First-principles data

crystal  symmetry  case  experiment  functional  remark  result
PtPd2Cd  C2/m  -  -  PET-MAD-S 1.6 (machine-learned potential)  -  bulk elastic modulus 159 GPa
InBNSb  P-6m2  -  -  PBE+D3(BJ)  -  cell volume per atom 19.2 Å^3/atom
Ge5S3Se7  P3m1  -  -  optB88-vdW  without LO-TO splitting  highest Γ-point phonon frequency 335 cm^-1
SrPbTiSnO6  R3m  -1.5% uniaxial strain along [0001]  -  PBE  -  ΔE vs. the undeformed cell 1.812 meV atom⁻¹; uniaxial stress σ (positive in tension) -2.618 GPa
PbSiGe2  P-4m2  -1% (001) biaxial strain  -  rev-vdW-DF2  -  cell volume per atom 26.7 Å^3/atom
HfGeSi2O8  I-4m2  -2% (001) biaxial strain  -  PBE  -  calculated electronic band gap 1.84 eV
ordered Ba0.5Sr0.5ZrO3  Amm2  -1.5% (100) biaxial strain  -  MACE-MPA-0 (machine-learned potential)  -  cell volume per atom 14.8 Å^3/atom
ordered Hf0.75Zr0.25S1.5Se0.5  Pm  (001) plane strained biaxially by +4.5%, remaining dimensions unchanged  -  LDA  -  electron effective mass 0.57 m₀
Hf2MnNi  P4/mmm  on the lattice of Hf2RuNi  -  PBEsol  -  mean nearest-neighbor separation 2.733 Å; ⟨d_NN⟩ (Mn site, 8-fold coordination) 2.718 Å
MnFePtNi  P4mm  -  -  LDA  doubtful: it relaxed to a cell whose proportions differ from the given one's by over 8%  E_form 0.01 eV atom⁻¹
TiO2  P6222  -  TiO2 (anatase, I41/amd): smallest direct gap = 3.5 eV  HSEsol  -  calculated lowest direct band-gap energy E_dir 4.975 eV
ordered Cd0.5Mg0.5S0.75Se0.25  Cm  -  -  SevenNet-l3i5 (machine-learned potential)  -  bulk elastic modulus 50 GPa